Computed values

* Al3N4Y in Cm, #8, aluminum antisite on the yttrium site, in the growth that favours it most: r²SCAN with HSE06 band edges (remark: Its formation energy is below zero at every Fermi level, so either the crystal takes up this defect in bulk, or a competing phase that would limit it isn't listed) formation energy for E_F in the middle of the band gap -2.12 eV
* LiNSr in P4_2/mmc, #131, (100) surface plane, terminated by a half-occupied layer of Li2N, with Sr2N beneath, from the bulk band edges: DFT (r2SCAN) valence band maximum below the vacuum level 2.73 eV
* antiperovskite AlCSc3 in Pm-3m, #221, (111) surface plane, terminated by a half-occupied layer of C, with Sc3Al beneath: DFT (r2SCAN) γ_surf 2.20 J/m²
* Lu0.75Y0.25NiO3 in P21/c, random alloy: r²SCAN+U atomic volume 10.4 A^3/atom